[r2SCAN ΔSCF on r2SCAN+rVV10 geometries] clean monoclinic ZrO2(-111) slab, surface Zr atom (bonded to 6 O, and to N of the adsorbate; 0.9 Å below the adsorbate-free surface's top heavy atom; one of 2 alike) beside intact adsorbed HfCp(NMe2)3, coverage = 0.75/nm2 (remark: its lab check passed, but had no case like this; its calibration, in a metal, may not carry over; less sure for a transition metal in a compound): Zr 3d5/2 binding energy (referenced to the vacuum level of the adsorbate-free surface, calibrated to one measured line) = 186.43 eV
[PBEsol ΔSCF on r2SCAN+rVV10 geometries] α-cristobalite SiO2(101) with 4.9 single silanols per nm², Zr atom (in C11H24N3Zr; bonded to 3 N and 5 C, and to O of the surface) of reacted ZrCp(NMe2)3 (turned into C11H24N3Zr (with H from the slab, on O)), coverage 0.61 per nm² (remark: its lab check passed, but had no case like this; its calibration, in a metal, may not carry over; other products may be lower; less sure for a transition metal in a compound): Zr 3d5/2 binding energy (referenced to the vacuum level of the adsorbate-free surface, calibrated to one measured line) = 186.14 eV